LuTi2Ga4 (I4/mmm): calculated and measured properties

Lattice constant c
- calculated, r2SCAN meta-GGA: 5.442 Å
- expt.: 5.484 Å (YbMo2Al4 type)

Lattice constant a
- calculated, r2SCAN meta-GGA: 6.641 Å
- expt.: 6.662 Å (YbMo2Al4 type)